First-principles data

According to r2SCAN, MgFe4P12 (Im-3, #204) has a states at the Fermi level of 0.37 per eV per atom.
At the r2SCAN level, rubidium copper trichloride (RbCuCl3) (C2/c, #15) shows an elastic constant (C46) of -0.4 GPa.
According to r2SCAN+rVV10, LiTlZrSe3 (P21/m) has a mean Bader charge (Li) of 0.86 e, a mean Bader charge (Tl) of 0.62 e, a mean Bader charge (Zr) of 2.04 e and a mean Bader charge (Se) of -1.17 e.
According to r2SCAN, La2Au4Ga3Sn (P-4m2) has a mean Bader basin volume (La) of 22.8 Å³, a mean Bader basin volume (Au) of 25.4 Å³, a mean Bader basin volume (Ga) of 16.2 Å³ and a mean Bader basin volume (Sn) of 21.7 Å³.
At the r2SCAN+U level, K2FePuO6 (Fm-3m, #225) shows a volume of 13.1 Å³ per atom.
According to r2SCAN+rVV10, C4H10N2O10Zn (C2/c, #15) has a shear modulus of 6.7 GPa, a Young's modulus of 18.7 GPa, a Poisson ratio of 0.39, a density of 2.19 g/cm³, a hydrostatic bulk modulus of 25.2 GPa and a universal anisotropy index of 5.2.
At the r2SCAN level, hexagonal gadolinia shows a field gradient Vzz (Gd) of 14.9 ×10²¹ V/m², a field gradient's asymmetry (Gd) of 0.00, a quadrupole coupling size (Gd) of 456 MHz and a highest NQR line (Gd) of 228 MHz.
According to r2SCAN, Ba2PdO2F2 (I4/mmm, #139) has a daylight through a 10 nm film of 92 %, a width of hyperbolic range of 0.66 eV and a mean interband ε2 from 800 to 2500 nm of 0.78.
According to r2SCAN+U+rVV10, NiMn2I6 (C2/m, #12) has an electron effective mass of 2.90 electron masses.
At the r2SCAN+rVV10 shifted to the HSE06 gap level, C32H16Cl2GeN8 (P-1, #2) shows a refractive index at 589 nm (at 53° from c) of 0.21, a refractive index at 589 nm (at 32° from b) of 0.48 and a refractive index at 589 nm (at 33° from a) of 1.63.
At the r2SCAN level, Sr2Zn3In6 (P-62m, #189) shows a width of hyperbolic range of 0.00 eV and a mean interband ε2 from 800 to 2500 nm of 34.
At the r2SCAN+rVV10 level, Bi5Sb3 (Cm, #8) shows a calculated band gap of 0.00 eV.
At the r2SCAN level, Y2MgZn4 (C2/m, #12) shows an elastic constant (C46) of -11.2 GPa.
At the r2SCAN+rVV10 level, SrCl2·6H2O (P321, #150) shows an electrons per atom (filled shells, O 2p) of 5.0, a band centre from the valence band top (filled shells, O 2p) of -3.53 eV, an electrons per atom (filled shells, H 1s) of 0.4, a band centre from the valence band top (filled shells, H 1s) of -6.41 eV, an electrons per atom (filled shells, Cl 3p) of 5.6 and a band centre from the valence band top (filled shells, Cl 3p) of -0.59 eV.
According to r2SCAN, W6Mo2Cr (Fmmm, #69) has a calculated band gap of 0.00 eV.
At the r2SCAN level, Cs5PuO6 (C2/m, #12) shows a bulk over shear modulus of 2.09, a longitudinal sound speed of 3.05 km/s, a transverse sound speed of 1.65 km/s, a mean sound speed of 1.84 km/s, a Debye temperature of 191 K and a minimum lattice thermal conductivity of 0.43 W/(m K).